crystal & symmetry & theory & remark & net spin moment [μB per atom] \\
\hline
Pa$_{4}$AuTl$_{11}$F$_{32}$ & P1 & PBE0 & - & 0.00 \\
Cs4K3NaW4S16 & P1 & HSE06+D3 & - & 0.00 \\
PtCdO$_{3}$ & R$\bar{3}$ & HSE06 & - & 0.00 \\
Hf$_{3}$GaYGdN$_{3}$ & C2/m & r2SCAN & - & 0.00 \\
TiTa2Nb2Ni14Te & P-4m2 & r2SCAN & - & 0.00 \\
IrNi$_{45}$Te$_{32}$ & Pm & r2SCAN & the magnetic order is undecided & 0.09 \\
rhodonite (MnSiO$_{3}$) & - & r2SCAN+U & the magnetic order is undecided & 0.20 \\
SnCs$_{4}$Se$_{4}$ & P$\bar{4}$3m & r2SCAN & - & 0.00 \\
W$_{8}$Cu$_{7}$SrO$_{32}$ & C2 & r2SCAN+U & the magnetic order is undecided & 0.02 \\
ZnLiKGeP$_{4}$ & I$\bar{4}$ & r2SCAN+rVV10 & - & 0.00 \\
Na4Pt4Cu3Ag & C2/m & r2SCAN & - & 0.00 \\
Eu2HfN3 & P-3m1 & r2SCAN & the magnetic order is undecided & 2.17 \\
TiO2 & P41212 & r2SCAN & - & 0.00 \\
V$_{13}$Sc$_{6}$C$_{18}$ & R$\bar{3}$ & r2SCAN & - & 0.00 \\
As$_{2}$O$_{3}$ & Pna2$_{1}$ & r2SCAN & - & 0.00 \\
La2Pt2SiAs & Imm2 & r2SCAN & - & 0.00 \\
Dy$_{15}$AsO$_{24}$ & R3 & HSEsol & 4f moments left out & 0.00 \\
Sn$_{3}$Ge$_{19}$Si$_{4}$ & C2 & r2SCAN+rVV10 & - & 0.00 \\
IrHf$_{2}$LuGeAs & Pmmn & r2SCAN & - & 0.00 \\
Pt$_{12}$MgTm$_{3}$ & P4/mmm & r2SCAN & 4f moments left out & 0.00 \\
Sr5O2(AsO3)(AsO4) & P21 & HSE06 & - & 0.00 \\
Bi$_{4}$BaLi$_{2}$O$_{12}$ & R$\bar{3}$ & r2SCAN+rVV10 & - & 0.00 \\
Al$_{4}$Cu$_{9}$Sr & R$\bar{3}$m & r2SCAN & - & 0.00 \\
Sc$_{3}$Te$_{4}$ & I$\bar{4}$3m & r2SCAN & - & 0.00 \\